Computed values

| Crystal | Case | Functional | Remark | Change in transition-state energy from the clean surface, with both energies relative to the gas [eV] |
|---|---|---|---|---|
| surface reaction SiH2Cl2* → SiH2Cl* + Cl* on the silicon-terminated (111) face of C54-phase TiSi2 at an initial C6H6 coverage of 1.7 per nm² | periodic surface cell of 1.82 square nanometres | rev-vdW-DF2 | this method missed its lab check on clean surfaces' barriers; the saddle has no imaginary mode on a rigid slab; the clean surface's value is doubtful; the clean surface's cell may differ in width | -0.16 |
| reaction Rh(Me-amd)(CO)2* → Rh(CO)2* + Me-amd* on Rh(111) precovered with 10.2 O per nm² | 1.57 nm² cell, Me-amd: N,N'-dimethylacetamidinate | r²SCAN+rVV10//rev-vdW-DF2 | the same calculation in rev-vdW-DF2 missed its lab check on clean surfaces' barriers; DFT didn't follow the whole path; the slab's lower magnetic state isn't used; it binds differently on the clean surface | 2.39 |
| surface reaction HCHO* → CH2* + O* on the (110) face of molybdenum with 1.1 preadsorbed C6H5CH3 per nm² | periodic surface cell of 1.75 square nanometres | RPBE//rev-vdW-DF2 | the clean surface's cell may differ in width | 0.00 |
| step Ru(acac)2(CO)2* → Ru(acac)(CO)2* + acac* on an Ru(10-15) slab carrying 5.9 preadsorbed O per nm² | 1.69 nm² cell, acac: acetylacetonate | optB88-vdW//rev-vdW-DF2 | the same calculation in rev-vdW-DF2 missed its lab check on clean surfaces' barriers; the layer rearranges into a higher form than its reference, and a lower one may exist; the search may have missed a lower arrangement of the layer; the clean surface was searched harder than the layer; DFT didn't follow the whole path; the clean surface's value is doubtful; it binds differently on the clean surface | 2.28 |
| SiH3Cl* → SiH2Cl* + H* on Ni/Si-terminated NiSi(111) with 1.9 acac per nm² | 1.54 nm² cell, acac: acetylacetonate | r²SCAN+rVV10//rev-vdW-DF2 | the same calculation in rev-vdW-DF2 missed its lab check on clean surfaces' barriers; getting through the layer probably has a higher barrier; the clean surface's cell may differ in width; the clean surface's value is doubtful; it binds differently on the clean surface; the top lies below the separated reactants or products | -0.29 |
| the reaction MoO2Cl2* → MoO2Cl* + Cl* on Si-terminated Mo3Si(110) precovered with 17.7 Mo per nm² | 1.35 nm² cell | RPBE//rev-vdW-DF2 | the clean surface's value is doubtful | -4.60 |
| Si2H6* → SiH3SiH2* + H* step on a CoSi(100) slab with Co/Si termination and 3.2 Me-amd per nm² already adsorbed | 1.56 nm² cell, Me-amd: N,N'-dimethylacetamidinate | rev-vdW-DF2 | this method missed its lab check on clean surfaces' barriers; the layer has a lower arrangement that the search missed; the clean surface's cell may differ in width | 1.19 |
| reaction Ir(C2H4)2(acac)* → Ir(C2H4)2* + acac* on Ir(211) precovered with 2.2 Si per nm² | 1.82 nm² cell, acac: acetylacetonate | r²SCAN+rVV10//rev-vdW-DF2 | the same calculation in rev-vdW-DF2 missed its lab check on clean surfaces' barriers; the clean surface's value is doubtful; it binds differently on the clean surface | 0.03 |
| adsorbed Si3H8 reacting with adsorbed Br to give adsorbed SiH3SiH2SiH2 plus adsorbed HBr on the Si-terminated (10-12) surface of NbSi2 precovered with 6.5 Br per nm² | periodic surface cell of 1.53 square nanometres | r²SCAN+rVV10//rev-vdW-DF2 | the same calculation in rev-vdW-DF2 missed its lab check on clean surfaces' barriers; the surface itself rearranges; the layer rearranges into a higher form than its reference, and a lower one may exist; only an estimate, as no saddle converged; it binds differently on the clean surface; the clean surface's value is doubtful | 2.68 |
| the reaction Ni(CH2CHCH2)2* → Ni(CH2CHCH2)* + CH2CHCH2* on Al/Ni-terminated NiAl(110) precovered with 12.8 Al per nm² | 0.94 nm² cell | optB88-vdW//rev-vdW-DF2 | the same calculation in rev-vdW-DF2 missed its lab check on clean surfaces' barriers; the surface itself rearranges; it binds differently on the clean surface; the top lies below the separated reactants or products | -1.16 |
| the reaction TaBr5* → TaBr4* + Br* on Al-terminated Al3Ta(110) precovered with 17.2 H per nm² | 1.4 nm² cell | r²SCAN+rVV10//rev-vdW-DF2 | the same calculation in rev-vdW-DF2 missed its lab check on clean surfaces' barriers; the saddle has no imaginary mode on a rigid slab; the surface itself rearranges; the layer rearranges into a higher form than its reference, and a lower one may exist; the search may have missed a lower arrangement of the layer; may include a further rebuilding of the surface; the saddle is mainly another motion than the bond's breaking; it binds differently on the clean surface | 1.07 |
| reaction Al(CH3)2Cl* → Al(CH3)Cl* + CH3* on Al-terminated RuAl(100) precovered with 3.1 (Cp) per nm² | periodic surface cell of 1.61 square nanometres | optB88-vdW//rev-vdW-DF2 | the same calculation in rev-vdW-DF2 missed its lab check on clean surfaces' barriers; the saddle has no imaginary mode on a rigid slab; it binds differently on the clean surface; the clean surface's cell may differ in width | 1.14 |
| reaction HF* → F* + H* on Ru/Si-terminated CsCl-type RuSi(110) precovered with 10.3 F per nm² | periodic surface cell of 0.97 square nanometres | RPBE//rev-vdW-DF2 | the layer has a lower arrangement that the search missed; the barrier may be too high, as the path starts above the reactants' lowest state; the surface itself rearranges; counts from the reactant's rearranged layer; the top may be too high, as its layer is in a higher form than the reactant's; the search may have missed a lower arrangement of the layer; may include a further rebuilding of the surface; the layer is metastable; a lower path, on which other bonds change too, may exist; it binds differently on the clean surface | 1.07 |
| reaction Mo(N(CH3)2)4* → Mo(CH3NCH2)(N(CH3)2)3* + H* on Si-terminated tetragonal MoSi2(112) precovered with 6.1 Cl per nm² | periodic surface cell of 1.65 square nanometres | optB88-vdW//rev-vdW-DF2 | the same calculation in rev-vdW-DF2 missed its lab check on clean surfaces' barriers; the surface itself rearranges; the layer rearranges into a higher form than its reference, and a lower one may exist; the search may have missed a lower arrangement of the layer; may include a further rebuilding of the surface; it binds differently on the clean surface | 1.23 |
| the reaction RhCl3* → RhCl2* + Cl* on Al/Rh-terminated RhAl(110) precovered with 15.8 Rh per nm² | 1.01 nm² cell | RPBE//rev-vdW-DF2 | the surface itself rearranges; the clean surface's value is doubtful | -0.41 |
| the reaction Ta(CH3)3Cl2* → Ta(CH3)3Cl* + Cl* on Si-terminated TaSi2(10-12) precovered with 6.5 CH3 per nm² | 1.53 nm² cell | optB88-vdW//rev-vdW-DF2 | the same calculation in rev-vdW-DF2 missed its lab check on clean surfaces' barriers; the saddle has no imaginary mode on a rigid slab; the surface itself rearranges; the layer rearranges into a higher form than its reference, and a lower one may exist; it binds differently on the clean surface | 2.15 |